Simulation summary

According to DFT-PBEsol, K4Li4Te3S (I4mm) has an arithmetic mean of the Voigt and Reuss shear moduli of 13.10 GPa, an E_VRH of 32.47 GPa, a largest normal-mode wavenumber at the simulation cell's Brillouin-zone center of 369.1 cm⁻¹, an energy relative to the composition-weighted average of KLiTe and KLiS in their P4/nmm forms of 19.09 meV atom⁻¹, a Poisson's ratio (Voigt–Reuss–Hill average) of 0.239 and an aggregate compressional wave velocity V_P of 3.547 km/s.